First-principles data

When SnSi2 [I4/mmm] is calculated with GFN1-xTB (tight binding), the relative energy vs. the C2/m polymorph is 259.1 meV/atom. When BiO2 [I41/amd] is calculated with rSCAN (remark: doubtful: it includes the strain energy of another functional's geometry), the E − E_rutile is 29.77 meV/atom. We ran MACE-MPA-0 (machine-learned potential) on Sc3Zn4 [I4/mmm] and found that its bulk modulus K is 66 GPa. We ran PET-MAD-S 1.6 (machine-learned potential) on TiPtSn [P63/mmc] and found that its formation energy per atom is -0.68 eV atom⁻¹. When LuBiC3N6 [R3] is calculated with LAK, the calculated band gap Eg is 3.34 eV. When La3CuTiSe7 [P63] is calculated with DFT-PBEsol (remark: doubtful), the direction-averaged hole mass mh (harmonic mean) is 1.573 m0. We ran MACE-MPA-0+D3(BJ) (machine-learned potential) on CdPbHg4Se2Te4 [C2] (remark: doubtful: it relaxed to a cell whose proportions differ from the given one's by over 8%) and found that its atomic volume is 29.9 Å3/atom. When Rb2PbSn2Se4 [C2/m] is calculated with DFT-HSE06, the density ρ is 5.160 g/cm^3, the average nearest-neighbour interatomic distance is 2.885 Å, the unit-cell parameter a is 18.05 Å, the lattice constant b is 4.233 Å, the c-axis lattice parameter is 8.891 Å and the ∠(a, c) of the conventional cell is 118.1 deg.